Computed values

O_i near the SiO2/Si3N4 interface, 3.0 Å into the amorphous SiO2 from interface 1, bonded to 2 Si at charge 0, bonded to 2 Si at charge -2 / HISS (remark: one site in one model; a metastable level in HSE06; the defect moves or rebonds away from this site; its depth differs with its charge; the same calculation in HSE06 missed its lab check) / transition level above valence band of amorphous Si3N4 (0/-1): 2.06 eV